- Li<sub>2</sub>YLuS<sub>4</sub> (I-4m2, #119): HSE06 (remark: doubtful: it includes the strain energy of another functional's geometry) energy of mixing from LiLuS2 and LiYS2 in the I41/amd structure 1.309 meV/atom